At the DFT (PBEsol) level, LuScAu2O6 [P2/m, no. 10] (+4.5% isotropic strain within the (100) plane) shows a strain energy of 53.89 meV per atom and an average in-plane stress (tensile positive) of 13.47 GPa.
According to HSE06 hybrid DFT, InGa4P3As2 [I-4m2, no. 119] has a cell volume per atom of 22.4 Å³ per atom.
According to DFT (PBEsol), BaCaNi2Si2 [P4mm, no. 99] has a lowest Γ-point phonon frequency excluding acoustic modes (imaginary reported as negative) of 86.10 cm-1, a basal-plane resistivity due to electron-phonon scattering at room temperature of 27.10 uOhm cm, a ρ_ph(300 K) along c of 61.63 uOhm cm, an e-ph coupling constant of 0.418 and an electron mean free path λ (300 K) of 4.837 nm.
According to WC, Hg3Sn2Se2Te3 [R3m, no. 160] has an enthalpy of formation of -0.27 eV/atom.
According to MS1, MgLiCuSnSe4 [I-4] has a cell volume per atom of 24.8 Å³ per atom.
According to r2SCAN meta-GGA, Ba2PdH4 [I4/mmm, no. 139] has a density ρ of 5.125 g cm⁻³, a ⟨d_NN⟩ of 2.202 Å, an a of 4.089 Å, a c lattice constant of 14.93 Å and an average of the 4 shortest interatomic distances from the Ba site of 2.602 Å.
According to HSE06 hybrid DFT, LiCuInAlTe4 [I-4] has a calculated band gap E_g of 2.09 eV.
According to WC, CsLuS2 [P63/mmc] (remark: without LO-TO splitting) has a highest optical phonon frequency at Γ of 290 cm-1.
At the mBEEF level, Sc3N2 [P-3m1] shows a cell volume per atom of 14.3 Å³ per atom.
At the DFT (PBEsol) level, Pb2ScTaO6 (lead scandium tantalum oxide) [P4/mmm, no. 123] shows a cell volume per atom of 13.3 Å³ per atom.
At the HSE06 hybrid DFT level, CaMgZn2Ga [I-4m2] shows a calculated band gap E_g of 0.00 eV.
According to PET-OMAD-S (machine-learned potential), Ca4SSe3 [P4/mmm, no. 123] has a cell volume per atom of 24.5 Å³ per atom.
At the DFT (PBEsol) level, Mn3ZnC [Pm-3m, no. 221] (remark: doubtful: two programs disagree under PBEsol) shows a density of states within about 0.4 eV of the Fermi energy of 0.919 states/eV per atom.
At the r2SCAN meta-GGA level, Ga3B4P7 [I-4m2, no. 119] (-2% isotropic strain within the (100) plane) shows a lowest Γ-point phonon frequency excluding acoustic modes (imaginary reported as negative) of 85.46 cm-1.
According to r2SCAN meta-GGA, MnAlSi [I4/mmm, no. 139] has an enthalpy of formation of -0.15 eV/atom.
At the HISS level, MnFeB2 [Amm2, no. 38] (+3% isotropic strain within the (001) plane) shows a cell volume per atom of 9.2 Å³ per atom.
According to DFT (PBEsol), Cu2InAlS2Se2 [P1, no. 1] has a hole effective mass m_h* harmonically averaged over directions of 0.386 mₑ, an isotropic shear modulus μ (Hill approximation) of 28.00 GPa, a Young's modulus (Voigt–Reuss–Hill average) of 74.69 GPa, a Poisson's ratio from the Hill-averaged bulk and shear moduli of 0.334 and a polycrystalline longitudinal elastic wave velocity v_l of 4.799 km s⁻¹.
According to GFN1-xTB (tight binding), Pb4SnSe2Te3 [R3m, no. 160] (-4.5% biaxial strain parallel to (0001), zero out-of-plane strain) has a strain energy of 76.00 meV per atom and an average in-plane stress (tensile positive) of -10.42 GPa.
According to WC, InGa2AsSb2 [P3m1, no. 156] (-3.6% isotropic strain within the (0001) plane) has a calculated band gap E_g of 0.00 eV.
According to HSE06+D3, InSe (indium(II) selenide) [C2/m, no. 12] (under uniaxial strain of -4.5% in the [001] direction) has a lowest Γ-point phonon frequency excluding acoustic modes (imaginary reported as negative) of 64.08 cm-1.
At the DFT (PBEsol) level, LaCoAl5 [P4/mmm, no. 123] (pressurized to 4.5 GPa) shows a cell volume per atom of 17.3 Å³ per atom.
According to r2SCAN meta-GGA, YInSc2Al2N6 [Cm, no. 8] has a low-frequency dielectric constant of 42.8.
According to r2SCAN meta-GGA, In2Ga2Al3N7 [R3m, no. 160] has a density ρ of 5.366 g cm⁻³, a ⟨d_NN⟩ of 1.936 Å, an a of 3.234 Å, a c lattice constant of 56.19 Å and an average of the 4 shortest interatomic distances from the N site of 1.992 Å.
According to HSE06 hybrid DFT, Fr2KYI6 [Fm-3m, no. 225] (remark: doubtful: it includes the strain energy of another functional's geometry) has an enthalpy of formation of -1.71 eV/atom.
According to optPBE-vdW, ZnHg5Se4Te2 [P3m1, no. 156] has a lowest Γ-point phonon frequency excluding acoustic modes (imaginary reported as negative) of 11.97 cm-1.
At the HSE06+BSE level, KClF6 [R-3, no. 148] shows a binding energy of the lowest zero-momentum exciton of 2.798 eV and an optical gap (lowest bright exciton) of 2.560 eV.
At the DFT-LDA level, Ba2Sr2Ti2Se7S [P1, no. 1] shows an electron effective mass m* of 1.67 mₑ.
At the optB88-vdW level, InGa2Al2N5 [R3m, no. 160] shows an electron effective mass m* of 0.19 mₑ.
According to DFT (PBEsol), Li2SnSe3 [Imm2, no. 44] has a calculated band gap E_g of 0.97 eV.
According to SevenNet-0 (machine-learned potential), TaRu5Si4 [P4/mmm, no. 123] (+1.5% isotropic strain within the (110) plane) has a lowest Γ-point phonon frequency excluding acoustic modes (imaginary reported as negative) of 41.48 cm-1.
According to HSE06 hybrid DFT, ZrSnTe [P4/nmm, no. 129] (remark: doubtful: it includes the strain energy of another functional's geometry) has an enthalpy of formation of -0.82 eV/atom.
At the r2SCAN+rVV10 level, Ti3Mn [Immm, no. 71] shows a density of states within about 0.2 eV of the Fermi energy of 0.711 states/eV per atom and an avg. Fermi velocity v_F of 3.105 10⁵ m/s.